compound; system; functional; principal component of A(¹⁷O) with the smallest absolute value [MHz]; ¹⁷O principal hyperfine coupling constant (middle by magnitude) [MHz]; principal component of A(¹⁷O) with the largest absolute value [MHz]; core correction A_1c to the ¹⁷O Fermi-contact hyperfine coupling [MHz]
m-HfO2; silver substituting for hafnium (Ag_Hf), charge +2, spin 1/2, about C1 symmetry, nucleus: O with 1 Ag at 2.07 Å and 3 Hf at 2.17 to 2.36 Å, 2.71 Å from the atom with the most spin; DFT-HSE06; -0.84; 1.16; -16.1; 4.95